DD-r²SCAN predicts that Ag on Si's site in 4H-SiC (space group P63mc) (in its lowest form at each charge) (remark: not checked against measurements) has a donor level (+1/0) above E_v of 0.50 eV, a d(E_T − E_V)/dp, +1/0 level of 4 meV/GPa and a pressure coefficient of the depth of the (+1/0) charge transition level below the conduction band edge of -1 meV/GPa.

r²SCAN with HSE06 band edges gives C_Hf in monoclinic HfO₂ (space group P2₁/c) (remark: an unsure finite-size correction; the host's gap may be too narrow) a transition level (-2/-4) above E_v of 4.79 eV and a transition level (-2/-4) below E_c of 0.90 eV.